Computed values

Q: What does HSE06 hybrid DFT give for the magnesium–phosphorus complex (Mg(Ga)–P(N)) in GaN (charge 0, spin 1/2, about C3v symmetry, nucleus: Ga with 3 N at 1.92 to 1.95 Å and 1 P at 2.23 Å, 2.23 Å from the atom with the most spin, mean of 3 alike) (remark: the sign means little, as η is near 1)?
A: The ⁶⁹Ga nuclear quadrupole coupling eQV_zz/h is 11.7 MHz and the asymmetry parameter of the electric-field-gradient (EFG) tensor is 0.91.